Simulation summary

crystal; symmetry; method; mean plasma frequency [eV]
Sb1 Te4 Y1; No. 129; r2SCAN, from the Fermi surface; 6.80
LiSr2As; R3m; r2SCAN+rVV10, from the Fermi surface; 0.32
CuAg2Zn3; P-62m; r2SCAN, from the Fermi surface; 6.50
Bi3 Nd5; No. 193; r2SCAN+rVV10, from the Fermi surface; 2.74
In1 Pt1; No. 221; r2SCAN+rVV10, from the Fermi surface; 8.23
As4 Hf2 K1 Te8 Zr6; No. 164; r2SCAN, from the Fermi surface; 3.01
Cs1 Ho2 Te3; No. 160; r2SCAN, from the Fermi surface; 2.74
C1 In2 S2 Ta2; No. 166; r2SCAN, from the Fermi surface; 5.84
S3 Zr2; No. 148; r2SCAN+rVV10, from the Fermi surface; 3.00
Ho2 In3 Zn1; No. 156; r2SCAN, from the Fermi surface; 3.10
Al1 Au5 Zn4; No. 123; r2SCAN, from the Fermi surface; 8.22
PbBi3; R-3m; r2SCAN+D4, from the Fermi surface; 3.16
Po3 Se4; No. 166; r2SCAN+rVV10, from the Fermi surface; 6.75
Os7 Pr23 Tl4; No. 186; r2SCAN, from the Fermi surface; 0.85
Cu1 Ge1 Pa1; No. 194; r2SCAN, from the Fermi surface; 1.33
TiTaMo; C2/m; r2SCAN, from the Fermi surface; 4.08
Cs1 La1 Ni8 P8 Sr2; No. 99; r2SCAN, from the Fermi surface; 4.05
Li1 Ni1 Pd1 Sb1; No. 129; r2SCAN, from the Fermi surface; 5.83
Ge3 Hf2; No. 59; r2SCAN+rVV10, from the Fermi surface; 4.08
Hg1 Sn4; No. 191; r2SCAN, from the Fermi surface; 8.54
Ag3Zn5Al3; P3m1; r2SCAN, from the Fermi surface; 6.60
Bi1 In4 Sn2; No. 139; r2SCAN, from the Fermi surface; 7.45
Al1 Fe2 Ni1 Te2; No. 194; r2SCAN, from the Fermi surface; 1.68
AgAuHg; I4mm; r2SCAN+rVV10, from the Fermi surface; 8.72